Calculated properties

BaFe2S4 [I4/m], (100) surface, 7.3 Å film / r2SCAN+rVV10 (remark: doubtful: it includes the strain energy of another functional's geometry) / specific surface energy 0.4 J/m²